formula, case, functional, remark, result
SiH2(NMe2)2 adsorbed on bare Mo(110), "not dissociated, surface concentration 0.89E14 cm-2", r²SCAN+rVV10, this method missed its lab check, Ead (negative values indicate attraction to the surface) -3.52 eV
"atomic H adsorbed on Si(100)-(2×1), with one Cl on each dimer atom", coverage 0.85 per nm², ωB97M-V//r²SCAN+rVV10, not checked against measurements; a bond of the surface opens, "Ead (negative values indicate attraction to the surface) -1.25 eV; adsorption energy E_ads, with ½ E(H2) as the adsorbate reference 1.10 eV"
BH3(ads) on Rh(111) with an initial acetylacetonate coverage of 1.9 per nm², "1.57 nm² cell, acac: acetylacetonate", rev-vdW-DF2, this method missed its lab check on clean surfaces, "adsorption energy, with more negative values meaning stronger binding -2.55 eV"
"adsorbed NH2 on the hydroxylated (-111) surface of monoclinic ZrO2, with 4.5 bridging OH groups per nm²", "not dissociated, surface concentration 0.75E14 cm-2", r²SCAN+rVV10, not checked against measurements, Ead (negative values indicate attraction to the surface) -1.07 eV
"H2Se on fluorinated m-HfO2(-111), surface F density 18.3 × 10¹⁴ cm⁻²", "not dissociated, surface concentration 0.76E14 cm-2", ωB97M-V//r²SCAN+rVV10, "not checked against measurements; the surface is metastable, as it has a lower form; a bond of the surface opens", Ead (negative values indicate attraction to the surface) -0.60 eV
BCl3 on an initially clean (110) surface of InP, "not dissociated, surface concentration 0.68E14 cm-2", rev-vdW-DF2//r²SCAN+rVV10, the same calculation in r2SCAN+rVV10 missed its lab check, Ead (negative values indicate attraction to the surface) -1.31 eV
"(3-aminopropyl)triethoxysilane adsorbed on amorphous Si2N2O with 1.7 NH2, 3.4 OH and 3.4 NH per nm²", "not dissociated, surface concentration 0.85E14 cm-2", ωB97M-V//r²SCAN+rVV10, "not checked against measurements; one small patch, and a learned potential made the glass; the surface is metastable, as it has a lower form", Ead (negative values indicate attraction to the surface) -1.47 eV
methanol on the bare NiAl(110) surface, "not dissociated, surface concentration 1.08E14 cm-2", rev-vdW-DF2, the same calculation in r2SCAN+rVV10 missed its lab check, Ead (negative values indicate attraction to the surface) -0.72 eV
AlH2(EtCp) adsorbed on Al-terminated RuAl(100), -, r²SCAN+rVV10//rev-vdW-DF2, the same calculation in rev-vdW-DF2 missed its lab check, "adsorption energy, with more negative values meaning stronger binding -2.85 eV; formation energy, ΔE_form, using solid Al, CH4 gas and H2 gas as references 5.88 eV"
"AlCl3 adsorbed on hydroxylated bixbyite Y2O3(111), with 3.1 bridging OH per nm²", "coverage 0.52 per nm², intact", ωB97M-V//r²SCAN+rVV10, "not checked against measurements; counts from the monomer, though the vapour can be largely dimers", Ead (negative values indicate attraction to the surface) -4.16 eV
benzaldehyde adsorbed on bare RuO2(110), "not dissociated, surface concentration 0.85E14 cm-2", vdW-DF2, the same calculation in r2SCAN+rVV10 missed its lab check, Ead (negative values indicate attraction to the surface) -1.52 eV
"Ti(NMe2)4 adsorbed on bare NiSi(010), in the setting Pnma, whose b is the shortest axis", "not dissociated, surface concentration 0.44E14 cm-2", rev-vdW-DF2, "not checked against measurements; the thin slab distorts; the surface is metastable, as it has a lower form", Ead (negative values indicate attraction to the surface) -2.37 eV
NH3 on free-standing monolayer MoS2 with 1/16 of the top-layer S atoms removed, "not dissociated, surface concentration 0.72E14 cm-2", ωB97M-V//r²SCAN+rVV10, not checked against measurements, Ead (negative values indicate attraction to the surface) -0.38 eV
Ir(acac)(CO)2 adsorbed on Ir(111) precovered with 5.6 NH per nm², "1.61 nm² cell, acac: acetylacetonate", r²SCAN+rVV10//rev-vdW-DF2, "the same calculation in rev-vdW-DF2 missed its lab check on clean surfaces; the layer rearranges into a higher form than its reference, and a lower one may exist; the layer has a lower arrangement that the search missed; the search may have missed a lower arrangement of the layer", "adsorption energy, with more negative values meaning stronger binding -2.51 eV; weakening of adsorption relative to the clean surface (positive if weaker) 1.05 eV"
SiMe3(NMe2) adsorbed on amorphous Al2O3 with 7.2 OH per nm², "coverage 0.90 per nm², intact", RPA@PBEsol//r²SCAN+rVV10, "not checked against measurements; one small patch, and a learned potential made the glass; the surface is metastable, as it has a lower form", Ead (negative values indicate attraction to the surface) -0.85 eV
NH3 adsorbed on H-terminated Ge(100)-(2×1) with one H per dimer atom, "not dissociated, surface concentration 0.78E14 cm-2", rev-vdW-DF2//r²SCAN+rVV10, not checked against measurements, Ead (negative values indicate attraction to the surface) -0.23 eV
Ru(acac)3 adsorbed on Ru(0001), acac: acetylacetonate, rev-vdW-DF2, "this method missed its lab check; an adsorbed state has a lower form, perhaps behind a barrier", "adsorption energy, with more negative values meaning stronger binding -3.15 eV; formation energy ΔEf with respect to solid ruthenium and gaseous CH4, H2O and H2 13.91 eV"
"MoCl5 adsorbed on hydroxylated wurtzite ZnO(10-10), with 3.0 terminal OH, 3.0 bridging OH and 3.0 H2O per nm²", "not dissociated, surface concentration 0.75E14 cm-2", r²SCAN+rVV10 in VASP, "not checked against measurements; at best metastable, as a reacted form is lower in r2SCAN+rVV10; a bond of the surface opens", Ead (negative values indicate attraction to the surface) -2.91 eV
Al(CH3)3 adsorbed on Al-terminated θ-CuAl2(001) precovered with 1.6 acac per nm², "1.83 nm² cell, acac: acetylacetonate", optB88-vdW//rev-vdW-DF2, the same calculation in rev-vdW-DF2 missed its lab check on clean surfaces; the surface itself rearranges, "adsorption energy, with more negative values meaning stronger binding -1.23 eV"
PH3 on an initially clean (100) surface of MgO, "not dissociated, surface concentration 0.71E14 cm-2", r²SCAN+rVV10, not checked against measurements, Ead (negative values indicate attraction to the surface) -0.34 eV
SiH4 on the α-cristobalite SiO2(101) facet with 4.9 Si–CH3 moieties per nm², "not dissociated, surface concentration 0.61E14 cm-2", RPA@PBEsol//r²SCAN+rVV10, not checked against measurements, Ead (negative values indicate attraction to the surface) -0.10 eV
"AlMe2Cl adsorbed on GaN(0001), with NH2 on three in four of the top Ga atoms and NH3 on the rest", "not dissociated, surface concentration 0.95E14 cm-2", RPA@PBEsol//r²SCAN+rVV10, "not checked against measurements; the slab has an unscreened polarization field; counts from the monomer, though the vapour can be largely dimers", Ead (negative values indicate attraction to the surface) -1.12 eV
"atomic H adsorbed on diamond(100)-(2×1), with one H on each dimer atom", surface concentration 0.99E14 cm-2, ωB97M-V//r²SCAN+rVV10, not checked against measurements, "Ead (negative values indicate attraction to the surface) 0.04 eV; adsorption energy E_ads, with ½ E(H2) as the adsorbate reference 2.39 eV"
CH2CCCCH2 adsorbed at the Ru/Si-terminated (110) face of CsCl-type RuSi, -, RPBE//rev-vdW-DF2, the same calculation in rev-vdW-DF2 missed its lab check, "adsorption energy, with more negative values meaning stronger binding -0.91 eV; energy of formation from CH4(g) and H2(g) 8.50 eV"